Relaxed structures from a DFT study of an O vacancy near the interface of HfO2 on In-terminated InP(001)

They can include metastable forms and reference structures, such as a clean host or a free molecule. Learned potentials proposed many of the starting structures, and made any amorphous part.

A periodic cell (H2Hf40In48O90P40), relaxed in r2SCAN:
220
Lattice="11.8136 0 0 0 11.8136 0 -0.8021 0.7051 27.9106" pbc="T T T"
O 1.392 1.551 0.103
H 9.556 10.526 0.238
In 11.498 8.935 0.314
In 5.229 9.221 0.296
In 9 5.513 0.46
In 11.025 3.643 0.613
In 8.707 0.195 0.712
In 2.678 0.135 1.128
P 6.874 4.566 1.623
P 3.891 7.571 1.667
P 9.885 7.61 1.727
P 1.197 4.817 1.753
P 6.86 10.566 1.796
P 4.247 1.897 1.898
P 0.963 10.412 2.018
P 10.015 1.793 2.111
In 5.45 6.094 3.098
In 11.459 6.205 3.232
In 8.411 9.097 3.197
In 8.334 3.234 3.313
In 2.588 3.335 3.255
In 5.543 0.235 3.371
In 2.558 8.962 3.363
In 11.414 0.211 3.467
P 6.957 7.551 4.644
P 1.18 1.746 4.747
P 9.931 4.704 4.706
P 4.077 4.722 4.781
P 4.024 10.539 4.776
P 9.885 10.5 4.797
P 6.995 1.706 4.856
P 1.065 7.578 4.856
In 2.58 0.238 6.246
In 11.42 3.197 6.155
In 8.456 6.145 6.185
In 5.548 9.04 6.18
In 8.494 0.211 6.269
In 5.511 3.219 6.252
In 2.587 6.128 6.275
In 11.407 9.09 6.268
P 4.048 1.727 7.718
P 10.013 1.683 7.7
P 1.077 4.641 7.688
P 7.01 4.676 7.733
P 4.076 7.615 7.727
P 9.947 7.576 7.705
P 7.022 10.505 7.697
P 1.097 10.574 7.724
In 8.521 3.163 9.13
In 5.546 12.024 9.097
In 2.554 3.2 9.165
In 5.535 6.148 9.221
In 11.451 6.129 9.166
In 8.513 9.05 9.18
In 2.582 9.086 9.172
In 11.46 12.033 9.228
P 7.048 1.643 10.58
P 10.003 4.62 10.618
P 4.082 10.584 10.604
P 1.125 1.736 10.687
P 3.973 4.706 10.679
P 1.126 7.594 10.668
P 7.052 7.607 10.693
P 10.059 10.437 10.688
In 5.506 3.139 11.939
In 8.506 11.912 12.015
In 8.564 6.081 12.096
In 5.565 9.147 12.075
In 2.623 12.048 12.072
In -0.29 3.275 12.155
In 2.517 6.17 12.261
In -0.306 8.962 12.27
P 9.976 1.647 13.389
P 6.956 4.602 13.4
P 4.182 1.653 13.56
P 4.118 7.745 13.613
P 1.272 10.558 13.621
P 7.031 10.567 13.627
P 10.052 7.371 13.699
P 0.971 4.775 13.8
In 8.305 2.957 14.709
In 2.867 3.41 14.717
In 11.255 11.863 14.769
In 5.68 6.194 14.857
In 8.467 8.911 14.898
In 5.814 0.443 15.123
In 3.038 9.475 15.123
O 10.045 10.255 15.403
O 4.042 5.04 15.573
O 9.574 4.216 15.704
In 11.136 6.03 15.685
O 7.254 7.261 15.901
O 7.14 1.79 15.993
O 4.563 10.707 16.031
O -0.23 8.07 16.674
H 2.448 8.955 16.682
O 2.56 2.981 16.771
O -0.197 11.855 16.816
O 1.133 5.782 17.079
Hf 10.792 9.876 17.23
Hf 3.083 5.041 17.367
O 5.173 1.221 17.623
O 10.374 5.69 17.591
O 8.799 9.167 17.583
Hf 9.364 3.905 17.672
O 9.182 1.831 17.85
O 6.973 11.379 17.776
O -0.319 3.088 17.902
O 3.329 6.987 17.891
Hf 7.436 7.57 17.901
Hf 1.284 7.682 18.049
Hf 4.985 10.914 17.954
O 7.397 3.895 18.107
Hf 7.167 1.686 18.2
O 5.938 8.87 18.171
Hf 3.499 2.056 18.271
O 4.533 3.915 18.267
Hf 11.11 1.202 18.427
O 0.746 9.645 18.351
O 3.085 11.821 18.392
O 5.994 6.385 18.716
O 10.117 11.156 18.799
Hf 0.035 4.891 18.9
O 2.074 4.532 19.104
Hf 8.211 10.494 19.15
Hf 4.495 7.719 19.414
O 8.553 7.178 19.503
O 4.175 9.83 19.527
O 9.918 4.302 19.614
Hf 5.931 4.539 19.599
O 0.286 6.851 19.593
Hf 2.033 10.511 19.654
O 0.71 12.058 19.659
O 6.261 2.55 19.905
O 2.385 8.271 19.889
O 7.827 0.536 19.978
O 3.288 2.49 20.194
O 10.487 1.501 20.485
O 4.213 5.559 20.51
O 6.888 9.816 20.594
O 9.522 9.74 20.691
O 5.063 12.1 20.715
O 0.302 4.212 20.83
Hf 2.317 4.256 21.112
Hf 10.983 11.358 21.089
Hf 9.451 6.939 21.238
O 0.635 9.874 21.227
Hf 10.224 3.309 21.384
O 4.934 8.002 21.407
Hf 6.747 1.431 21.511
Hf 1.154 7.74 21.505
Hf 5.024 10.215 21.493
O 2.94 11.006 21.532
O 6.525 4.992 21.57
Hf 3.432 1.232 21.788
O 9.301 5.11 21.969
O 8.231 2.704 22.099
O 11.114 7.55 22.068
O 1.972 2.627 22.238
Hf 8.204 9.918 22.188
O 2.024 5.994 22.265
Hf 5.014 6.122 22.395
O 8.243 7.897 22.51
O 0.409 12.141 22.545
O 5.026 2.096 22.592
O 6.691 11.353 22.633
O 9.671 11.223 22.713
O -0.588 3.317 23.14
O 2.13 8.626 23.071
O 4.004 4.536 23.167
Hf 1.627 10.615 23.214
Hf 7.811 4.537 23.323
O 4.627 10.079 23.47
O 2.717 0.701 23.705
Hf 0.766 1.968 23.846
O 6.51 6.063 23.932
O 4.065 6.857 24.197
O -0.11 9.879 24.185
O 9.075 5.965 24.319
O 8.101 9.806 24.25
O 6.548 3.233 24.431
Hf 2.292 5.713 24.428
O 0.266 6.149 24.406
Hf 4.578 3.006 24.503
O 2.221 3.604 24.616
O 10.818 0.847 24.683
O 8.983 3.475 24.689
Hf 8.096 7.702 24.697
Hf 6.237 10.834 24.683
Hf 9.92 10.827 24.759
Hf 10.633 4.685 24.855
O 6.104 8.496 24.878
O 5.178 0.842 24.951
Hf 3.736 8.794 24.964
O 2.397 10.335 25.112
Hf 0.026 8.095 25.157
O 7.94 12.011 25.258
O 9.852 8.503 25.406
O 2.034 7.582 25.535
O -0.036 3.066 25.605
Hf 7.846 2.131 25.677
O 1.426 1.139 25.81
Hf 5.534 6.541 25.821
Hf 3.351 12.059 25.792
O 4.929 4.612 26.015
O 4.786 10.402 26.129
O 3.663 2.363 26.406
O 7.4 6.831 26.487
Hf -0.626 1.241 26.619
Hf 1.77 3.24 26.605
O 2.119 5.213 26.63
O 10.707 5.184 26.687
O 10.674 11.067 26.687
O 4.338 7.826 26.752
O 9.406 2.026 26.979
O 0.15 8.313 27.159
O 6.705 2.261 27.332
In 1.704 6.955 27.795
O 3.094 11.56 27.75
In 5.07 3.463 27.887

A periodic cell (H2Hf40In48O90P40), relaxed in r2SCAN:
220
Lattice="11.8136 0 0 0 11.8136 0 -0.8021 0.7051 27.9106" pbc="T T T"
O 1.324 1.609 0.219
In 9.138 5.585 0.168
In 11.665 8.816 0.228
In 5.264 9.265 0.244
H 9.614 10.472 0.281
In 8.769 0.169 0.608
In 11.542 3.122 0.741
In 2.719 0.131 1.14
P 7.152 4.5 1.499
P 4.001 7.55 1.63
P 10.035 7.483 1.64
P 1.327 4.845 1.658
P 6.929 10.55 1.743
P 4.303 1.915 1.846
P 1.031 10.355 1.978
P 10.017 1.71 2.147
In 5.637 6.065 2.986
In 8.466 9.009 3.091
In 2.641 3.34 3.228
In 11.551 6.082 3.211
In 5.599 0.209 3.315
In 2.644 8.922 3.334
In 8.42 3.22 3.356
In 11.495 0.141 3.463
P 7.041 7.516 4.605
P 1.247 1.713 4.712
P 4.201 4.716 4.681
P 10.008 4.67 4.73
P 9.934 10.414 4.717
P 4.087 10.516 4.741
P 7.043 1.665 4.817
P 1.132 7.524 4.797
In 5.604 9.007 6.148
In 2.636 0.201 6.23
In 11.493 3.138 6.167
In 5.561 3.189 6.215
In 2.682 6.094 6.215
In 8.513 6.121 6.191
In 11.464 9.033 6.224
In 8.552 11.957 6.214
P 1.156 4.623 7.644
P 10.049 1.625 7.666
P 4.1 1.703 7.684
P 7.051 4.639 7.702
P 4.125 7.587 7.696
P 9.993 7.565 7.689
P 1.13 10.537 7.684
P 7.081 10.464 7.661
In 8.555 3.117 9.114
In 2.605 3.175 9.148
In 11.5 6.099 9.135
In 5.606 11.995 9.065
In 5.573 6.107 9.204
In 8.556 9.027 9.195
In 2.607 9.051 9.158
In 11.49 11.981 9.219
P 7.083 1.607 10.572
P 1.152 1.715 10.644
P 10.029 4.6 10.576
P 1.119 7.585 10.649
P 4.126 10.563 10.552
P 4.015 4.672 10.669
P 7.083 7.56 10.673
P 10.07 10.434 10.71
In 5.536 3.091 11.95
In 5.586 9.112 12.044
In 2.677 12.042 12.026
In -0.256 3.268 12.122
In 8.578 6.027 12.106
In 8.536 11.918 12.078
In 2.51 6.141 12.222
In -0.331 8.927 12.309
P 10.008 1.701 13.43
P 6.99 4.523 13.424
P 4.095 7.724 13.543
P 1.316 10.545 13.528
P 4.169 1.649 13.579
P 7.027 10.523 13.609
P 9.99 7.351 13.731
P 0.951 4.785 13.776
In 2.833 3.429 14.717
In 11.367 11.89 14.707
In 8.338 2.935 14.843
In 5.617 6.136 14.771
In 8.413 8.906 14.996
In 2.976 9.395 15.105
In 5.77 12.157 15.116
O 10.182 10.212 15.183
O 3.987 5.072 15.584
In 11.002 6.035 15.784
O 7.096 7.195 15.841
O 9.47 4.381 15.88
O 7.217 1.572 15.954
O 4.47 10.649 16.03
H 2.176 8.915 16.555
O -0.38 7.961 16.726
O 2.502 3.049 16.774
O -0.19 11.849 16.769
O 0.951 5.659 17.125
Hf 10.723 9.886 17.063
O 8.645 9.062 17.18
Hf 3.065 5.082 17.392
O 5.071 1.179 17.586
O 6.992 3.714 17.79
Hf 8.914 4.166 17.794
Hf 7.214 7.421 17.83
O 6.831 11.276 17.773
O 9.098 2.09 17.924
O 10.264 5.787 17.923
O 3.053 7.072 17.859
O -0.04 2.848 17.968
Hf 4.848 10.869 17.963
Hf 7.116 1.554 18.168
Hf 3.401 2.026 18.235
Hf 1.007 7.564 18.217
O 5.819 8.835 18.227
O 4.379 3.892 18.328
O 0.599 9.558 18.34
O 9.752 11.156 18.33
Hf 10.918 1.115 18.389
O 2.942 11.796 18.423
O 5.614 6.343 18.489
Hf 0.058 4.579 18.817
Hf 8.096 10.204 19.018
O 2.036 4.831 19.204
Hf 4.278 7.677 19.426
O 8.434 7.891 19.411
Hf 5.958 4.555 19.484
O 3.994 9.782 19.537
O 9.903 4.159 19.6
O 0.454 11.911 19.612
Hf 1.874 10.451 19.672
O 6.272 2.566 19.858
O -0.185 6.849 19.851
O 2.157 8.191 19.934
O 7.727 12.269 19.901
Hf 9.499 6.314 20.012
O 3.099 2.485 20.155
O 10.389 1.495 20.509
O 4.134 5.616 20.524
O 6.794 9.812 20.609
O 9.495 10.093 20.59
O 5 12.106 20.663
O 0.293 4.076 20.798
Hf 2.309 4.301 21.163
Hf 10.947 11.463 21.236
O 0.539 9.89 21.33
Hf 6.759 1.391 21.418
O 4.852 8.004 21.392
Hf 4.97 10.222 21.439
Hf 10.226 3.29 21.475
O 6.487 4.995 21.496
O 2.829 11.089 21.492
O 9.281 5.2 21.736
Hf 0.98 7.785 21.695
Hf 3.379 1.259 21.759
O 8.228 2.725 22.058
Hf 8.203 9.876 22.11
O 1.963 2.671 22.306
Hf 5.002 6.135 22.339
O 1.822 5.978 22.359
O 5.005 2.091 22.536
O 8.195 7.959 22.5
O 6.702 11.382 22.601
O 0.421 12.255 22.605
O 9.658 11.208 22.819
O -0.475 7.706 22.924
O 2.288 8.748 22.971
O 3.913 4.524 23.085
O -0.621 3.379 23.248
Hf 7.851 4.608 23.17
Hf 1.619 10.677 23.254
O 4.602 10.186 23.422
O 2.725 0.749 23.749
Hf 0.75 2.053 23.904
O 6.512 6.061 23.864
O 4.023 6.797 24.132
O 6.55 3.268 24.343
O 9.081 5.941 24.314
O 8.039 9.836 24.252
O -0.07 10.009 24.283
Hf 4.605 2.994 24.411
Hf 2.213 5.66 24.4
Hf 8.039 7.74 24.486
O 8.958 3.431 24.589
Hf 6.241 10.864 24.615
O 10.826 0.906 24.738
O 2.167 3.579 24.68
O 0.173 5.889 24.796
O 5.989 8.476 24.774
Hf 3.717 8.801 24.782
Hf 9.876 10.793 24.795
O 5.222 0.893 24.935
Hf -0.123 8.029 24.895
O 2.437 10.362 25.118
Hf 10.421 4.661 25.179
O 1.951 7.596 25.274
O 7.948 12.016 25.274
O 9.79 8.563 25.386
Hf 7.811 2.134 25.606
Hf 5.485 6.546 25.717
Hf 3.394 12.079 25.769
O 1.421 1.212 25.903
O -0.089 3.221 25.867
O 4.964 4.616 25.964
O 4.817 10.424 26.096
O 3.709 2.375 26.386
O 7.338 6.874 26.39
Hf -0.622 1.186 26.634
O 4.163 7.773 26.649
Hf 1.841 3.262 26.669
O 2.222 5.221 26.679
O 10.667 11.058 26.736
O 9.394 1.996 26.962
O 9.798 5.042 27.131
O 0.194 8.195 27.058
O 6.736 2.253 27.302
In 1.995 7.165 27.498
O 3.122 11.585 27.741
In 5.118 3.467 27.81

A periodic cell (H2Hf40In48O90P40, charge +1, net moment 1 μB), relaxed in r2SCAN:
220
Lattice="11.8136 0 0 0 11.8136 0 -0.8021 0.7051 27.9106" pbc="T T T"
O 1.32 1.611 0.215
In 9.131 5.587 0.184
In 11.667 8.802 0.218
H 9.578 10.466 0.228
In 5.266 9.27 0.266
In 8.749 0.15 0.627
In 11.539 3.111 0.772
In 2.716 0.129 1.148
P 7.146 4.499 1.501
P 3.991 7.546 1.623
P 10.032 7.488 1.64
P 1.324 4.844 1.658
P 4.297 1.915 1.847
P 6.92 10.546 1.769
P 1.02 10.353 1.966
P 10.001 1.697 2.152
In 5.625 6.063 2.988
In 8.462 9.002 3.106
In 2.637 3.341 3.233
In 11.546 6.086 3.212
In 5.587 0.214 3.331
In 2.632 8.92 3.329
In 8.412 3.217 3.361
In 11.487 0.133 3.466
P 7.028 7.511 4.606
P 1.237 1.712 4.707
P 4.192 4.717 4.684
P 10 4.671 4.725
P 9.926 10.414 4.723
P 4.071 10.515 4.739
P 7.033 1.671 4.825
P 1.124 7.527 4.797
In 5.591 9.007 6.144
In 2.621 0.2 6.228
In 11.482 3.137 6.161
In 5.548 3.193 6.222
In 2.671 6.094 6.215
In 8.502 6.117 6.189
In 11.456 9.033 6.227
In 8.541 11.96 6.215
P 1.141 4.622 7.64
P 10.036 1.631 7.666
P 4.083 1.704 7.682
P 7.036 4.646 7.707
P 4.112 7.59 7.693
P 9.98 7.564 7.684
P 1.117 10.539 7.688
P 7.066 10.467 7.656
In 8.541 3.123 9.11
In 2.585 3.172 9.142
In 11.487 6.101 9.127
In 5.589 11.994 9.055
In 5.556 6.117 9.205
In 2.595 9.05 9.153
In 8.542 9.028 9.181
In 11.475 11.987 9.216
P 4.114 10.562 10.55
P 7.061 1.611 10.562
P 10.013 4.612 10.573
P 1.108 7.582 10.649
P 1.135 1.717 10.651
P 3.987 4.679 10.661
P 7.065 7.579 10.673
P 10.055 10.431 10.703
In 5.507 3.096 11.927
In 2.658 12.03 12.016
In -0.279 3.279 12.115
In 8.564 6.049 12.089
In 5.573 9.125 12.052
In 8.509 11.913 12.05
In 2.487 6.134 12.225
In -0.337 8.932 12.293
P 9.981 1.695 13.396
P 6.962 4.544 13.386
P 4.078 7.723 13.541
P 1.303 10.542 13.543
P 4.146 1.649 13.562
P 6.997 10.563 13.625
P 9.973 7.372 13.726
P 0.921 4.786 13.792
In 2.786 3.389 14.705
In 11.359 11.92 14.685
In 8.302 2.944 14.768
In 5.597 6.133 14.755
In 8.418 8.955 14.965
In 5.742 0.402 15.13
In 2.976 9.398 15.099
O 10.175 10.253 15.195
O 3.964 5.032 15.56
O 9.492 4.325 15.808
In 10.973 6.056 15.768
O 7.089 7.199 15.823
O 7.141 1.697 15.979
O 4.442 10.665 16.031
H 2.21 8.8 16.554
O -0.376 7.994 16.727
O 2.449 2.994 16.795
O -0.162 11.894 16.753
O 0.963 5.717 17.133
Hf 10.747 9.911 17.057
O 8.646 9.13 17.189
Hf 3.011 5.043 17.342
O 5.076 1.185 17.559
Hf 9.152 3.984 17.739
O 10.214 5.789 17.849
Hf 7.238 7.526 17.784
O 6.84 11.298 17.788
O 9.082 1.934 17.877
O -0.401 3.048 17.895
O 3.155 6.998 17.877
O 7.202 3.851 18.019
Hf 4.856 10.869 17.953
Hf 1.091 7.629 18.143
O 5.771 8.831 18.119
Hf 7.093 1.573 18.193
Hf 3.425 2.025 18.248
O 4.413 3.912 18.262
O 0.643 9.608 18.312
Hf 10.96 1.13 18.369
O 9.841 11.17 18.387
O 2.973 11.807 18.435
O 5.855 6.371 18.709
Hf 0.048 4.711 18.859
Hf 8.143 10.273 19.042
O 2.046 4.706 19.168
Hf 4.34 7.674 19.424
O 8.452 7.865 19.394
O 4.029 9.774 19.537
Hf 5.862 4.5 19.568
O 0.511 11.97 19.61
O 9.873 4.293 19.663
Hf 1.9 10.47 19.679
O -0.153 6.826 19.786
O 6.201 2.513 19.865
O 2.18 8.192 19.898
O 7.747 12.277 19.908
Hf 9.55 6.381 20.143
O 3.177 2.494 20.17
O 10.408 1.522 20.486
O 4.13 5.555 20.526
O 6.812 9.794 20.585
O 9.52 10.072 20.6
O 5.013 12.088 20.676
O 0.284 4.105 20.802
Hf 2.304 4.276 21.162
Hf 10.959 11.479 21.221
O 0.553 9.9 21.298
Hf 6.757 1.375 21.448
O 4.853 7.975 21.394
Hf 4.989 10.214 21.447
Hf 10.218 3.299 21.487
O 6.479 4.957 21.523
O 2.85 11.082 21.499
Hf 1.037 7.793 21.688
Hf 3.398 1.25 21.778
O 9.284 5.217 21.815
O 8.225 2.722 22.048
Hf 8.217 9.859 22.111
O 1.956 2.648 22.284
O 1.858 5.977 22.342
Hf 4.992 6.111 22.364
O 8.24 7.937 22.488
O 5.026 2.076 22.554
O 6.707 11.361 22.59
O 0.421 12.244 22.599
O 9.666 11.21 22.802
O -0.447 7.692 22.879
O 2.307 8.752 22.957
O 3.92 4.5 23.101
O -0.616 3.352 23.229
Hf 7.851 4.594 23.211
Hf 1.622 10.677 23.256
O 4.614 10.174 23.426
O 2.722 0.743 23.751
Hf 0.747 2.044 23.909
O 6.509 6.057 23.867
O 4.024 6.784 24.139
O 8.04 9.827 24.237
O -0.068 9.993 24.262
Hf 4.616 2.985 24.443
O 6.564 3.252 24.367
Hf 2.211 5.646 24.408
O 9.07 5.934 24.359
Hf 8.037 7.733 24.492
O 8.977 3.419 24.593
Hf 6.24 10.852 24.625
O 10.838 0.891 24.738
O 2.167 3.56 24.674
O 0.165 5.875 24.779
O 5.993 8.466 24.777
Hf 3.72 8.792 24.793
Hf 9.882 10.789 24.786
O 5.217 0.875 24.939
Hf -0.127 8.012 24.874
O 2.439 10.355 25.115
Hf 10.415 4.661 25.221
O 1.944 7.59 25.254
O 7.953 12.007 25.259
O 9.792 8.557 25.364
Hf 7.834 2.12 25.625
Hf 5.485 6.537 25.732
O -0.084 3.204 25.849
Hf 3.393 12.068 25.782
O 1.426 1.2 25.913
O 4.97 4.602 25.969
O 4.817 10.407 26.104
O 3.712 2.368 26.388
O 7.338 6.877 26.396
Hf -0.616 1.172 26.642
O 4.154 7.756 26.645
Hf 1.84 3.251 26.67
O 2.216 5.216 26.654
O 10.663 11.044 26.726
O 9.41 1.996 26.965
O 0.184 8.18 27.033
O 9.798 5.036 27.154
O 6.736 2.234 27.305
In 1.981 7.154 27.5
O 3.126 11.585 27.748
In 5.127 3.456 27.828

A periodic cell (H2Hf40In48O90P40, charge +1, net moment 1 μB), relaxed in r2SCAN:
220
Lattice="11.8136 0 0 0 11.8136 0 -0.8021 0.7051 27.9106" pbc="T T T"
O 1.264 1.641 0.141
In 9.243 5.381 0.184
In 11.53 8.885 0.286
In 5.234 9.324 0.323
H 9.677 10.485 0.364
In 8.775 0.178 0.672
In 11.5 3.222 0.71
In 2.657 0.163 1.138
P 7.036 4.556 1.494
P 9.93 7.491 1.625
P 3.958 7.598 1.648
P 1.326 4.879 1.684
P 4.247 1.917 1.844
P 6.921 10.584 1.771
P 0.968 10.403 1.976
P 10.017 1.77 2.141
In 5.556 6.065 3.009
In 8.46 9.027 3.114
In 11.491 6.148 3.178
In 5.568 0.247 3.329
In 8.362 3.274 3.298
In 2.634 3.37 3.252
In 2.582 8.964 3.337
In 11.442 0.179 3.481
P 6.997 7.534 4.596
P 1.216 1.744 4.708
P 4.152 4.74 4.734
P 9.972 4.695 4.691
P 4.054 10.543 4.731
P 9.896 10.453 4.748
P 7.023 1.711 4.806
P 1.085 7.553 4.795
In 11.449 3.174 6.141
In 5.574 9.027 6.133
In 2.608 0.231 6.219
In 8.507 0.185 6.219
In 5.539 3.21 6.227
In 2.622 6.122 6.229
In 8.484 6.139 6.163
In 11.432 9.061 6.23
P 1.106 4.636 7.647
P 4.069 1.721 7.687
P 10.023 1.658 7.658
P 7.033 4.668 7.702
P 4.097 7.611 7.685
P 9.968 7.567 7.679
P 7.035 10.493 7.657
P 1.113 10.56 7.679
In 8.535 3.144 9.1
In 2.566 3.189 9.137
In 11.468 6.111 9.138
In 2.594 9.073 9.139
In 5.557 12.008 9.069
In 5.545 6.136 9.188
In 8.523 9.038 9.151
In 11.469 12.011 9.192
P 7.053 1.632 10.55
P 10.011 4.604 10.587
P 3.979 4.699 10.648
P 1.135 7.583 10.637
P 4.083 10.574 10.575
P 1.126 1.724 10.651
P 7.056 7.596 10.661
P 10.062 10.426 10.659
In 5.505 3.128 11.91
In 5.559 9.129 12.044
In 8.507 11.9 11.987
In 2.616 12.034 12.044
In -0.288 3.259 12.131
In 8.56 6.059 12.065
In 2.515 6.154 12.236
In -0.306 8.947 12.239
P 9.969 1.635 13.368
P 6.947 4.589 13.381
P 4.17 1.647 13.531
P 4.112 7.73 13.589
P 1.258 10.548 13.596
P 7.021 10.553 13.595
P 10.043 7.355 13.67
P 0.961 4.766 13.78
In 8.288 2.933 14.686
In 2.854 3.399 14.698
In 11.237 11.843 14.749
In 5.663 6.176 14.842
In 8.447 8.888 14.861
In 5.792 0.422 15.085
In 3.013 9.449 15.096
O 10.013 10.241 15.389
O 4.015 5.037 15.571
O 9.542 4.201 15.694
In 11.089 6.018 15.671
O 7.236 7.249 15.894
O 7.11 1.772 15.974
O 4.529 10.695 16.005
H 2.396 8.927 16.649
O -0.285 8.065 16.68
O 2.515 2.973 16.759
O -0.245 11.856 16.806
O 1.072 5.781 17.081
Hf 10.745 9.873 17.218
Hf 3.023 5.035 17.346
O 5.127 1.211 17.601
O 10.319 5.688 17.582
O 8.757 9.168 17.581
Hf 9.314 3.903 17.659
O 9.14 1.829 17.843
O 6.929 11.368 17.767
O -0.364 3.094 17.901
O 3.275 6.978 17.882
Hf 7.397 7.566 17.892
Hf 4.94 10.903 17.926
Hf 1.226 7.681 18.049
O 7.343 3.888 18.09
O 5.883 8.857 18.147
Hf 7.122 1.675 18.172
Hf 3.456 2.045 18.252
O 4.471 3.913 18.26
O 0.704 9.648 18.338
Hf 11.068 1.204 18.411
O 3.04 11.812 18.373
O 5.955 6.381 18.721
O 10.078 11.159 18.801
Hf -0.024 4.894 18.892
O 2.015 4.555 19.102
Hf 8.173 10.489 19.133
Hf 4.447 7.715 19.391
O 8.518 7.184 19.497
O 4.13 9.825 19.516
O 9.864 4.302 19.607
Hf 5.881 4.521 19.572
O 0.189 6.871 19.614
Hf 1.987 10.513 19.637
O 0.665 12.061 19.654
O 6.203 2.53 19.877
O 2.33 8.267 19.872
O 7.786 0.528 19.968
O 3.22 2.485 20.18
O 10.447 1.513 20.483
O 4.141 5.547 20.505
O 6.844 9.805 20.572
O 9.492 9.724 20.68
O 5.01 12.095 20.705
O 0.245 4.211 20.828
Hf 2.266 4.251 21.097
Hf 10.934 11.369 21.074
Hf 9.469 6.942 21.204
O 0.582 9.879 21.221
Hf 10.185 3.32 21.376
O 4.895 7.985 21.39
Hf 6.7 1.414 21.481
Hf 1.103 7.759 21.496
Hf 4.979 10.21 21.468
O 2.887 11.015 21.524
O 6.452 4.943 21.555
Hf 3.368 1.229 21.773
O 9.239 5.125 21.942
O 8.18 2.702 22.064
O 1.899 2.622 22.227
O 11.094 7.554 22.164
Hf 8.161 9.893 22.157
O 1.909 5.986 22.285
Hf 4.958 6.103 22.362
O 8.222 7.866 22.474
O 0.357 12.158 22.541
O 4.97 2.079 22.576
O 6.652 11.337 22.618
O 9.617 11.215 22.704
O 2.146 8.656 23.011
O 3.909 4.513 23.139
O -0.657 3.345 23.18
Hf 1.57 10.621 23.199
Hf 7.755 4.505 23.273
O 4.592 10.067 23.449
O 2.662 0.715 23.718
Hf 0.699 1.996 23.839
O 6.461 6.045 23.893
O 4.009 6.812 24.154
O 8.047 9.761 24.219
O -0.166 9.856 24.153
O 9.011 5.908 24.328
O 6.499 3.2 24.406
Hf 2.216 5.669 24.372
Hf 4.532 2.978 24.466
O 8.923 3.389 24.627
O 2.146 3.563 24.614
O 0.138 6.04 24.554
Hf 8.021 7.666 24.64
O 10.782 0.846 24.683
Hf 6.189 10.795 24.664
Hf 9.864 10.796 24.73
O 5.16 0.799 24.94
O 6.027 8.461 24.877
Hf 3.676 8.769 24.891
Hf 10.483 4.62 24.977
Hf -0.064 8.053 25.11
O 2.349 10.325 25.09
O 7.911 11.944 25.258
O 1.963 7.562 25.391
O 9.779 8.454 25.394
Hf 7.788 2.07 25.64
O -0.096 3.12 25.698
Hf 5.467 6.499 25.78
Hf 3.322 12.034 25.77
O 1.378 1.153 25.865
O 4.89 4.578 25.978
O 4.726 10.356 26.121
O 3.65 2.335 26.36
O 7.352 6.787 26.428
Hf -0.649 1.163 26.602
Hf 1.786 3.226 26.604
O 2.086 5.2 26.605
O 10.66 11.007 26.644
O 4.167 7.704 26.695
O 10.074 5.025 26.902
O 9.364 1.923 26.954
O 0.169 8.266 27.097
O 6.698 2.22 27.311
In 1.938 7.073 27.63
O 3.067 11.599 27.743
In 5.098 3.453 27.865
